Simulation summary

r2SCAN run on a-InGaZnO4 obtained at a quenching rate of 270 K ps⁻¹, O atom (bonded to 2 In, 1 Ga and 1 Zn; 1.67 Å from the defect) at interstitial H (charge +1; as a hydroxyl; nearest metals Ga at 2.5 Å, Ga at 2.6 Å, Ga at 2.7 Å, In at 2.8 Å and Zn at 2.8 Å) (remark: not checked against measurements; a learned potential made the glass; without the cell's charged background, about 0.2 eV higher per unit of positive charge; with the core hole its sign may differ) finished: initial-state oxygen 1s core-electron binding energy minus its mean value in the film without defects = -0.09 eV, initial-state ΔBE(O 1s) vs. the same atom without the defect = 0.16 eV